DFT results

1. diamond cubic Si [No. 227], carbon-antimony pair (C_i–Sb_Si), charge +2, spin 1/2, about Cs symmetry, nucleus: Sb with 4 Si at 2.57 to 2.68 Å, part of the defect, 3.86 Å from the atom with the most spin: HSE (remark: the isotropic part lacks core polarization) isotropic ¹²¹Sb hyperfine coupling a -17.5 MHz, axial ¹²¹Sb hyperfine coupling b (A∥ = a + 2b) 0.79 MHz
2. the aqueous equilibrium [Fe(NH3)4(H2O)2]²⁺ + NH3 ⇌ [Fe(NH3)5(H2O)]²⁺ + H2O: PBE0-D3(BJ)/SMD//B3LYP-D4 with no outer waters (remark: the same calculation in ωB97M-V/SMD missed its lab check; the method's mean absolute error on like measurements is 8.8 log units; a species may have a lower form) log10 of the binding constant at 25 °C 2.6
3. amorphous InGaZnO4 quenched at 270 K/ps, O atom (bonded to 1 In, 1 Ga and 1 Zn; to 1 In, 1 Ga and 2 Zn without the defect; 3.13 Å from the defect) at interstitial H (charge -1; as a hydroxyl; nearest metals Zn at 2.5 Å, Ga at 2.6 Å, Zn at 2.6 Å, Ga at 2.8 Å and In at 2.8 Å): r²SCAN (remark: not checked against measurements; a learned potential made the glass; it may ionize in a larger cell; metals trap two of the electrons, and in HSE06 such forms are almost never as stable as charge +1; without the cell's charged background, about 0.2 eV higher per unit of positive charge; with the core hole its sign may differ) initial-state O 1s binding-energy shift (relative to its element's mean in the defect-free film) -0.24 eV, initial-state O 1s binding-energy shift (relative to the same atom without the defect) -0.18 eV
4. gas-phase dissociative attachment (e + Ge(OH)2 → OH⁻ + Ge(OH)): ωB97M-V//ωB97X-D3(BJ) (remark: not checked against measurements) thermochemical threshold energy at 0 K 2.81 eV
5. V-doped polar orthorhombic (Pca2_1) Hf0.5Zr0.5O2 with V on 12.5% of the cation sites and compensating vacancies on 3.12% of the cation sites, stress-free, one quasi-random Zr14Hf13V4O64 cell, lowest unconstrained path found for polarization reversal in 32 formula units: r²SCAN (remark: not checked against measurements) switching barrier 36.4 meV per formula unit
6. O vacancy near the amorphous Al2O3/amorphous InGa3Zn2O8 interface, 0.8 Å into the amorphous InGa3Zn2O8 from interface 2: HSE (remark: one site in one model; shallow levels aren't counted; a lower structure may be missing) stable charge across the gap of amorphous InGa3Zn2O8 2 e
7. phosphorus–strontium neutral-atom pair in isolation, lowest electronic state found, spin-unrestricted: scalar-relativistic r2SCAN net number of unpaired spins (1.8 Å apart) 1, net number of unpaired spins (2 Å apart) 1, net number of unpaired spins (2.2 Å apart) 1, net number of unpaired spins (2.4 Å apart) 1
8. low-cristobalite SiO2(101) with 4.9 single silanol groups per square nanometre, reaction O-WF5* + GeH4 → O-WHF4* + GeH3F (ligand swap with a co-reactant; following O-H* + WF6 → O-WF5* + HF; the grafted W is bonded to one O of the surface), 1.63 nm² cell: transition-state theory on rev-vdW-DF2//r2SCAN+rVV10 (remark: not checked against measurements; the products lie above the transition state) log10 of the rate constant of crossing the barrier in s⁻¹ (from the adsorbed state, 300 °C) -1.2, log10 of the rate constant of crossing the barrier in s⁻¹ (from the adsorbed state, 400 °C) 0.6